First-principles data

According to HSE06 on r2SCAN geometries, an In atom (neighbours O at 2.09, 2.11, 2.14, 2.20, 2.23 and 2.37 Å; nearest metal In at 3.02 Å; 4.89 Å from the defect) at an O vacancy (charge +1; the missing O was bonded to 1 Ga and 2 Zn; nearest metals Zn at 1.8 Å, Zn at 2.6 Å, Ga at 3.5 Å, Zn at 3.6 Å and Zn at 3.6 Å) in InGaZnO$_{4}$ with an amorphous structure (remark: not checked against measurements; a learned potential made the glass; it may ionize in a larger cell; this method's Ga and In couplings were 30 to 70% too small in two measured radicals; the isotropic part lacks core polarization; this form is never the stable one in HSE06) has an isotropic part of the ¹¹⁵In hyperfine tensor of 36.9 MHz, an A$_{min}$(¹¹⁵In) (hyperfine principal value of smallest magnitude) of 35.5 MHz, a ¹¹⁵In HFCC (intermediate-magnitude principal component) of 35.7 MHz and a principal value of A(¹¹⁵In) with the largest magnitude of 39.7 MHz.